Crystal, Space group, Case, Theory, Remark, Result
Cs2CaH2F2, I4/mmm, at 4 GPa, DFT (r2SCAN), -, a 4.398 Å; unit cell dimension c 14.49 Å; mass per unit volume 4.098 g/cm^3; mean nearest-neighbor separation 2.396 Å; minimum first-shell distance around Ca 2.199 Å; longest center-to-vertex distance in the Ca coordination polyhedron 2.227 Å
Ti₄ZrCu, P4/mmm, -, hybrid DFT (HSE06), -, calculated band gap 0.00 eV
ScPd₂InGa₂, P-3m1, -, DFT-PBEsol, -, bulk modulus 109 GPa
BeCd₃SeTe₃, R3m, -, r²SCAN+SOC, doubtful: it includes the strain energy of another functional's geometry, E_form -0.46 eV atom⁻¹
Cu₂Bi₂O₂SSe, P4mm, "+2.4% strain along the [001] axis, no transverse cell relaxation", r²SCAN+D3(BJ), -, lowest q = 0 optical phonon frequency ν_opt (minus sign if imaginary) 41.11 1/cm
CuSnSb, F-43m, -, DFT (r2SCAN), -, average volume per atom 23.1 Å3/atom
Pt2SiGe3, Pm, -, DFT (r2SCAN), -, "electronic density of states near the Fermi level (within about 0.4 eV) 0.347 states/eV per atom; highest phonon frequency at q = 0 for the cell used in the calculation 366.9 1/cm; energy of mixing ΔE_mix (reference states: PtGe₂ and PtSi₂, both in space group Pnnm) -0.371 meV atom⁻¹"
Ti₄N₂PAs, P-6m2, -, DFT-PBEsol, -, GH 126.2 GPa; Hill-averaged Young's modulus 313.9 GPa; c11 322.1 GPa; c12 123.5 GPa; c13 146.0 GPa; c33 366.4 GPa
lanthanum trialuminide, R-3m, -, PET-OMat-S (machine-learned potential), -, total-energy difference E − E_P63/mmc 50.79 meV atom⁻¹
Mg₂Sc₂Au₃Zn, P-4m2, -, DFT-PBEsol, -, c33 128.3 GPa; c44 61.68 GPa; νH 0.318; longitudinal sound velocity vl (polycrystalline) 4.067 km s⁻¹; polycrystalline shear wave velocity 2.102 km s⁻¹; θD from the mean sound velocity 268.4 K
CuSiP₂, I-42d, -, DFT (r2SCAN), -, average volume per atom 17.7 Å3/atom
C₆N₆O₃, P6₃/m, at a pressure of 1 GPa, HSE06+D3(BJ), -, lowest q = 0 optical phonon frequency ν_opt (minus sign if imaginary) 66.88 1/cm